Simulation summary

HSE gives Zr adsorbed on free-standing single-layer 2H-MoS2 (remark: the same atoms are lower as another defect; such sites, shapes and spins missed their lab check) a dNN(Zr–S), q = -1 of 2.31 Å, a height of the Zr atom above the outermost atomic plane (q = -1) of 1.17 Å and a QB(Zr) at q = -1 of 1.47 e.